[r2SCAN] Hf7Co2As2 [Imm2]: average volume per atom = 18.8 Å³/atom
[r2SCAN] monoclinic LiScPu₂S₄ [P2/m, #10]: average volume per atom = 20.3 Å³/atom
[r²SCAN+rVV10] monoclinic Tl₆I₅F [C2/m, #12]: average volume per atom = 36.6 Å³/atom
[r2SCAN] orthorhombic VCu₆Zn₅ [Cmmm, #65]: average volume per atom = 12.6 Å³/atom